DFT results

SrSiO2(OH)2 in Cc, no. 9 by r2SCAN -> ΔHf -2.44 eV atom⁻¹
V5S8 in P2/m by r2SCAN -> ΔHf -1.15 eV atom⁻¹
Ba15EuNi16O32 (barium europium nickel oxide) in Pm, no. 6 by HSEsol -> ΔHf -2.11 eV atom⁻¹
stannite Cu2CoSiS4 by r2SCAN+rVV10 -> ΔHf -0.56 eV atom⁻¹
magnesium germanium diphosphide in I-42d, no. 122 by HSE06+D3 -> ΔHf -0.37 eV atom⁻¹
Nb5MoTe4 in Cmmm by r2SCAN+rVV10 -> ΔHf -0.36 eV atom⁻¹
Mg2Zr3N5 (magnesium zirconium nitride) in Cmmm, no. 65 by r2SCAN -> ΔHf -1.69 eV atom⁻¹
CsCl-type ScCo by r2SCAN -> ΔHf -0.29 eV atom⁻¹
Ti9SbS16 in P-3m1, no. 164 by r2SCAN -> ΔHf -1.46 eV atom⁻¹
Zr8O3N9 in R-3, no. 148 by r2SCAN -> ΔHf -2.15 eV atom⁻¹
CsScSe2 in R-3m by HSE06 -> ΔHf -1.76 eV atom⁻¹
barium ruthenium trioxide in R-3m, no. 166 by r2SCAN -> ΔHf -2.03 eV atom⁻¹
In8Ga6AlMoF32 in C2/m by r2SCAN -> ΔHf -2.59 eV atom⁻¹
ScZr3Mn2Al6 in P3m1 by r2SCAN -> ΔHf -0.53 eV atom⁻¹
PdTi4Te8 (palladium titanium telluride) in P-3m1, no. 164 by r2SCAN -> ΔHf -0.71 eV atom⁻¹
La3Sb2N in Pnma by r2SCAN+rVV10 -> ΔHf -1.54 eV atom⁻¹
MgTi3Ta2C6 (magnesium titanium tantalum carbide) in C2/m, no. 12 by r2SCAN -> ΔHf -0.66 eV atom⁻¹
dicesium disulfide in Immm, no. 71 by r2SCAN -> ΔHf -1.13 eV atom⁻¹
Mn5O8 (manganese oxide) in C2/m, no. 12 by r2SCAN+U -> ΔHf -1.98 eV atom⁻¹
PbBi3Ge5O14(AsO4) in P1, no. 1 by r2SCANh -> ΔHf -1.58 eV atom⁻¹
intermetallic Ni3Pt7 in C2/m, no. 12 by r2SCAN -> ΔHf -0.09 eV atom⁻¹; vs experiment: Pt0.7Ni0.3 (alloy, Fm-3m): formation enthalpy = -7.238 kJ/mol, or -0.07502 eV/atom (298 K, solid solution, from solid Pt and Ni)
intermetallic CuAu6Al2 in P-62m, no. 189 by r2SCAN -> ΔHf -0.20 eV atom⁻¹
Mg7Be16N15 in C2/m by r2SCAN -> ΔHf -1.14 eV atom⁻¹
MgNiIn4Al4F30 in P-1, no. 2 by r2SCAN+rVV10 -> ΔHf -3.20 eV atom⁻¹
AlSbTeO6 in P312 by r2SCAN+D4 -> ΔHf -1.82 eV atom⁻¹
anhydrous magnesium sulfate in C2/m, no. 12 by r2SCAN+rVV10 -> ΔHf -2.15 eV atom⁻¹; vs experiment: MgSO4 (phase not stated): formation enthalpy = -1263.6 kJ/mol
CaLaAlGeN4 in I-4, no. 82 by HSE06 -> ΔHf -0.99 eV atom⁻¹
W9Tc11Zn3Si37 (tungsten technetium zinc silicide) in P4mm, no. 99 by r2SCAN -> ΔHf -0.39 eV atom⁻¹
RbTlPdI4 (rubidium thallium palladium iodide) in P4/mmm, no. 123 by vdW-DF-cx -> ΔHf -0.67 eV atom⁻¹
Ba2PF in R-3m, no. 166 by r2SCAN+rVV10 -> ΔHf -2.27 eV atom⁻¹
TiVO4 (titanium vanadium oxide) in C2/m, no. 12 by r2SCAN -> ΔHf -2.97 eV atom⁻¹
BaHgO2 (barium mercury oxide) in R-3m, no. 166 by r2SCAN -> ΔHf -1.78 eV atom⁻¹